DFT results

| Crystal | Space group | System | Functional | Remark | Result |
|---|---|---|---|---|---|
| HfSiO4 | I41/amd | Sn on Si's site, with the pure elements as reservoirs | rev-vdW-DF2 with HSE06 band edges | not converged with the cell's size; not checked against measurements | defect formation enthalpy with the Fermi energy at midgap 6.31 eV; favored charge state for the Fermi level at the gap center 0.00 e |
| (110)-oriented silicon with hydrogen surface termination outside the reaction site | - | band of the antisymmetric Si-H stretch of SiH3 bonded to Ge (one mode per cell) at the reacting site before the step SiH3* → SiH* + H2(g) (at two bonded surface atoms (Ge-SiH3 and Ge-H)), A_cell = 1.3 nm² | r2SCAN+rVV10 | - | harmonic frequency 2206 1/cm; anharmonicity-corrected wavenumber (Morse model) 2129 1/cm; harmonic frequency with H replaced by D 1594 1/cm |
| amorphous phase of InGaZnO4 (270 K/ps quench) | - | O atom (bonded to 1 In and 3 Zn; 2.90 Å from the defect) at interstitial H (charge -1; as H on metal; nearest metals Zn at 1.7 Å, In at 1.9 Å, Zn at 2.6 Å, Ga at 2.8 Å and Ga at 3.0 Å) | r2SCAN | such values missed their lab check; a learned potential made the glass; usually not the lowest form at this charge | ¹⁷O NMR quadrupolar coupling parameter C_Q -2.32 MHz; electric-field-gradient (EFG) asymmetry η 0.84 |
| gas-phase dissociative electron attachment e⁻ + Zr(MeCp)Me(OMe) → Zr(MeCp)Me + OCH3⁻ | - | - | ωB97M-V//ωB97X-D3(BJ) | not checked against measurements | thermochemical threshold at 0 K 3.67 eV |